First-principles data

| formula | symmetry | theory | result |
|---|---|---|---|
| Si4 Ti1 W5 | P4/mmm | BEEF-vdW | energy of formation 0.1 eV per atom |
| A15 Nb3Ir | - | GGA-PBEsol | density of states within about 0.4 eV of the Fermi level 0.760 states/eV per atom; shear modulus (Hill average) 109.2 GPa; Young's modulus (Hill average) 284.5 GPa; elastic constant C11 456.0 GPa; elastic constant C12 133.2 GPa; elastic constant C44 83.64 GPa |
| PtZr2S3Se3 | P3m1 | r2SCAN+D3(BJ) | energy of formation -1.3 eV per atom |
| Ca2La4Sn2AsN | I4/mmm | optB86b-vdW | density of states within about 0.2 eV of the Fermi level 0.638 states/eV per atom |